Simulation summary

Crystal & Method & N(E) within ~0.4 eV of E$_F$ [states/eV per atom] \\
\hline
TiAl3-type TaPd$_3$ & vdW-DF3-opt1 & 0.405 \\